DFT results

OH-terminated m-HfO$_{2}$($\bar{1}$11) (terminal OH: 2.3 nm⁻², bridging OH: 2.3 nm⁻²), O atom (in C8H19HfO3; bonded to C and Hf) of the adsorbed product of the step O-Hf(OtBu)3* + H2O → O-Hf(OH)(OtBu)2* + tBuOH (earlier: Hf(OtBu)4 binds at O-H and loses OtBu as tBuOH), θ = 0.76 nm⁻² by HSE06 ΔSCF on r2SCAN+rVV10 geometries (remark: its lab check passed, but had no case like this; the product may have lower forms) => O 1s BE (vs. E$_{vac}$ of the adsorbate-free surface, one-point calibration to experiment) 536.26 eV, binding energy offset of the oxygen 1s photoemission peak from the substrate's own peak 1.07 eV
α-cristobalite SiO$_{2}$(101) surface with 4.9 single silanol groups per nm², O atom (in C4H13N2O3Si; bonded to O and C) of the adsorbed product of the step O-SiH(NMe2)2* + O3 → O-SiH(NMe2)(NMeCH2-OOOH)* (earlier: SiH(NMe2)3 binds at O-H and loses NMe2 as HNMe2), θ = 0.61 nm⁻² by r2SCAN ΔSCF on r2SCAN+rVV10 geometries (remark: its lab check passed, but had no case like this; the product may have lower forms; less sure, as electrons probably drifted into a level that the hole pulls down) => O 1s BE (vs. E$_{vac}$ of the adsorbate-free surface, one-point calibration to experiment) 538.90 eV, binding energy offset of the oxygen 1s photoemission peak from the substrate's own peak 0.93 eV, O 1s final-state shift vs. the substrate line -0.58 eV
hydroxylated wz-ZnO(0001) (5.6 μ-OH nm⁻²), O atom (bonded to H and C, and to Zn of the surface; donating an H bond to O) of intact adsorbed hexafluoroacetylacetone (enol), θ = 0.92 nm⁻² by HSE06 ΔSCF on r2SCAN+rVV10 geometries (remark: its lab check passed, but had no case like this; the slab has an unscreened polarization field; the slab's own field lowers the top's lines by roughly 0.2 eV against the substrate's; a bond of the surface opens) => O 1s BE (vs. E$_{vac}$ of the adsorbate-free surface, one-point calibration to experiment) 535.97 eV, binding energy offset of the oxygen 1s photoemission peak from the substrate's own peak 2.85 eV